Q: What does r²SCAN+rVV10 give for Fm-3m Ag(111) on I222 Ag2BaSnSe4(001)?
A: The shortest distance across is 2.63 Å and the interface dipole is -0.133 eV.

Task: estimate the r²SCAN+rVV10 result for fcc Ag (110) on top of orthorhombic SrCaGe (001) (remark: this method failed a lab check: work of separation).
Answer: work of separation 1.54 J/m²

Task: estimate the r2SCAN result for Zr3N [R-3c].
Answer: magnetic moment 0.0 μB per atom

Q: What does r²SCAN+rVV10 give for fcc Pt (110) on top of cubic ZnAl2O4 (110) (remark: this method failed a lab check: work of separation)?
A: The work of separation is 1.50 J/m².

Task: estimate the r²SCAN+rVV10 result for tetragonal Hf3Ge2 (111) on top of wurtz-stannite Cu2ZnSiS4 (110).
Answer: shortest distance across 2.46 Å and interface dipole -0.655 eV

Task: estimate the HSE06+SOC result for Zn0.1875Cd0.8125Se/Zn0.375Cd0.25Mg0.375Se0.9375Te0.0625 on InP(001).
Answer: electron barrier from the first layer into the second 0.625 eV, hole barrier from the first layer into the second 0.149 eV, calculated first layer's gap 1.46 eV and calculated second layer's gap 2.23 eV

Q: What does r²SCAN+rVV10 give for orthorhombic YSi (010) on top of tetragonal Ag4SiO4 (101)?
A: The shortest distance across is 2.11 Å and the interface dipole is -2.33 eV.

Task: estimate the r²SCAN+rVV10 result for fcc Al (100) on top of tetragonal SrGa4 (101), fit 4.
Answer: work of separation 1.70 J/m², shortest distance across 2.45 Å and contact potential 0.333 eV

Task: estimate the r²SCAN+rVV10 result for FeB-type ZrGe (010) on top of pyrochlore Bi2Ru2O7 (110).
Answer: work of separation 3.03 J/m², shortest distance across 1.98 Å and contact potential -0.785 eV

Q: What does r2SCAN give for TaBaO3 [Pm-3m]?
A: The work of adhesion to Cu(001) by r2SCAN is 1.53 J/m² and the wetting ratio with Cu(001) by r2SCAN is 0.44.

Q: What does r²SCAN+rVV10 give for bcc Li (110) on top of trigonal ThCu2P2 (0001) (remark: this method failed a lab check: work of separation)?
A: The work of separation is 1.72 J/m².

Task: estimate the r²SCAN+rVV10 with HSE06 band edges result for 4H SiC(0001)A on Pnnm InS(101).
Answer: valence offset (film less substrate) 0.329 eV and conduction offset (film less substrate) 1.58 eV

Q: What does r²SCAN+rVV10 give for orthorhombic FeSe2 (010) on top of zinc-blende ZnTe (110)?
A: The work of separation is 0.452 J/m², the shortest distance across is 2.45 Å and the interface dipole is 0.305 eV.

Task: estimate the r²SCAN+rVV10 with HSE06 band edges result for WSSe on ZrSe2.
Answer: electron barrier from the lower sheet into the upper 1.54 eV

Q: What does r²SCAN with HSE06 band edges give for the AlAs (110)/Ba interface (remark: this method failed a lab check: a barrier's change between two contacts on one III–V crystal; this method failed a lab check: a barrier's change between two nitrides or other such compounds on Si or Ge)?
A: The electron barrier is 0.638 eV and the hole barrier is 1.35 eV.

Task: estimate the r²SCAN+rVV10 result for the RuAl (110)–HfN (001) interface.
Answer: work of separation 3.39 J/m², work of adhesion (at most twice the metal's surface energy) 3.39 J/m², contact angle 75.3 degrees and spacing 2.40 Å